With HSE06, we obtain for tin-site barium in rutile SnO2 a distance between Ba and its nearest neighbor O in the -2 charge state of 2.37 Å and an off-centre displacement of the Ba atom at charge -2 of 0.39 Å.
Calculations on yttrium-site barium in cubic Y2O3 (on the 8a site with 6 O neighbours at a mean 2.28 Å) with DD-RSH-CAM yield a distance between Ba and its nearest neighbor O in the +1 charge state of 2.47 Å, an off-centre displacement of the Ba atom at charge +1 of 0.10 Å, a distance between Ba and its nearest neighbor O in the 0 charge state of 2.49 Å, an off-centre displacement of the Ba atom at charge 0 of 0.06 Å, a distance between Ba and its nearest neighbor O in the -1 charge state of 2.57 Å and an off-centre displacement of the Ba atom at charge -1 of 0.00 Å.
With HSE06, we obtain for zirconium-site barium in m-ZrO2 a distance between Ba and its nearest neighbor O in the +2 charge state of 2.37 Å, an off-centre displacement of the Ba atom at charge +2 of 0.81 Å, a distance between Ba and its nearest neighbor O in the +1 charge state of 2.38 Å, an off-centre displacement of the Ba atom at charge +1 of 0.51 Å, a distance between Ba and its nearest neighbor O in the 0 charge state of 2.35 Å and an off-centre displacement of the Ba atom at charge 0 of 0.32 Å.
With r²SCAN, we obtain for silicon-site barium in low quartz (SiO2) (remark: this charge state isn't settled) a distance between Ba and its nearest neighbor O in the +2 charge state of 2.54 Å, an off-centre displacement of the Ba atom at charge +2 of 1.55 Å, a distance between Ba and its nearest neighbor O in the +1 charge state of 2.40 Å, an off-centre displacement of the Ba atom at charge +1 of 1.46 Å, a distance between Ba and its nearest neighbor O in the -1 charge state of 2.39 Å and an off-centre displacement of the Ba atom at charge -1 of 1.22 Å.